DFT results

Formula  Symmetry  Case  Theory  Remark  Result  expt.
HfO2  Pbcn  at the lattice parameters of TiO2  revM06  -  calculated band gap 8.43 eV  unstrained HfO2 (phase not stated): band gap 5.8 eV (approximate)
RbAgSb2S4  C2  -  PBEsol  without LO-TO splitting  highest zone-center phonon 341 cm⁻¹  -
NiCu3Ag2  P-3m1  -1% uniaxial strain along [0001]  PET-OMAD-S (machine-learned potential)  -  energy relative to the unstrained cell 0.754 meV/atom; uniaxial stress, positive in tension -1.832 GPa  -
Y3Pt2Ga  P4/mmm  -  PBEsol  -  bulk modulus 96 GPa  -
MoSiN2  P3m1  on the lattice of MoAlN2  HSE06  -  density of states within about 0.2 eV of the Fermi level 0.131 states/eV per atom  -
AgCuAl6  Cmmm  -  r2SCAN  -  volume 15.4 Å³ per atom  -
YbNi2Si2  I4/mmm  +1.5% isotropic strain within the (100) plane  OFR2  -  density of states within about 0.2 eV of the Fermi level 0.591 states/eV per atom; energy relative to the unstrained cell 4.566 meV/atom; mean in-plane stress, positive in tension 3.373 GPa  -
ZrPd2Zn  I4/mmm  -  PBEsol  doubtful  phonon-limited resistivity at 300 K 41.8 μΩ cm  -
Cs3KRb2Au3Cl3  Cm  -  PET-MAD-S 1.6 (machine-learned potential)  -  bulk modulus 12 GPa  -
Mg3AuAg2  P4/mmm  -  PET-MAD-S 1.6 (machine-learned potential)  -  formation energy -0.36 eV per atom  -
Ni7Ge  Fm-3m  +3.6% isotropic strain within the (001) plane  PBEsol  -  magnetic moment 0.32 μB per atom  -
antiperovskite Sr3SnO  Pm-3m  -  r2SCAN  -  lattice constant a 5.146 Å; density 4.843 g/cm³; mean distance to the nearest neighbour 2.786 Å; mean distance from Sr to its 2 nearest neighbours 2.573 Å  a = 5.12 Å (perovskite type, X-ray diffraction), density 4.78 g/cm³ (perovskite type)
In2B5P3As4  R3m  -  r2SCAN  -  formation energy 0.03 eV per atom  -
Ta2Mo3  Fmmm  -  r2SCAN+SOC  -  formation energy -0.07 eV per atom  -
Na2CdSiSe2Te2  C2  -  PBEsol  -  lowest optical phonon at the zone centre (negative if imaginary) 48.73 cm⁻¹; mean electronic relative permittivity 7.244; long-wavelength refractive index (mean over directions) 2.692  -
KCu2As2  I4/mmm  -  r2SCAN+rVV10  -  formation energy -0.27 eV per atom  -